Q: What does PBEsol give for PtPdGeSi (space group Pm) (uniaxial strain ε = -2% along [100])?
A: The cell volume per atom is 15.3 Å3/atom.

Task: estimate the LDA result for ordered In0.5Ga0.5AlO3 (space group Cm).
Answer: cell volume per atom 10.7 Å3/atom

Task: estimate the PET-OMat-S (machine-learned potential) result for TiTaC2 (space group R-3m) (biaxially strained by -1.5% in the (0001) plane).
Answer: cell volume per atom 10.5 Å3/atom

Q: What does SevenNet-l3i5 (machine-learned potential) give for Sn2Al (space group I4/mmm) (uniaxial strain ε = -4.5% along [110])?
A: The cell volume per atom is 24.2 Å3/atom.